First-principles data

compound & symmetry & system & theory & result \\
\hline
Pt₅Cu intermetallic & Amm2, #38 & - & r2SCAN & DOS within ~0.4 eV of E_F 1.335 states/eV per atom; highest Γ-point phonon frequency of the simulation cell 192.7 cm-1 \\
FeCu₂Pt intermetallic & P4/mmm, #123 & - & PBEsol & DOS within ~0.4 eV of E_F 0.883 states/eV per atom; spin polarisation in the vicinity of the Fermi level -69.57 %; highest Γ-point phonon frequency of the simulation cell 260.8 cm-1; max. atomic spin moment m_s 2.984 μ_B \\
Ti₂V₄CN₅ & P3m1, #156 & on the lattice of Ti2W4CN5 & TM & DOS within ~0.4 eV of E_F 0.518 states/eV per atom; spin polarisation in the vicinity of the Fermi level -1.99 %; max. atomic spin moment m_s 0.568 μ_B \\
tantalum niobium sulfide (TaNb₂S₆) & Cm, #8 & - & HSE06+D3(BJ) & DOS within ~0.4 eV of E_F 0.568 states/eV per atom; highest Γ-point phonon frequency of the simulation cell 416.9 cm-1; formation energy referenced to the R3m phases of TaS₂ and NbS₂ -1.091 meV per atom \\